{"compound": "product surface of O-H* + MoOF4 → O-MoOF3* + HF on methylated amorphous SiO2 (a model for SiOCH with 2.8 Si-CH3 and 1.4 OH per square nanometer)", "system": "reaction MoOF3* + H2 → MoHF3(OH)*, 1.45 nm² periodic slab model", "method": "ωB97M-V//r2SCAN+rVV10", "remark": "not checked against measurements; one patch of a glass that a learned potential made; the adsorbed and transition states count from slightly different forms of the surface; the reference surface relaxed to a lower form; the slab may have a lower form", "activation barrier (from the adsorbed state) [eV]": 2.33}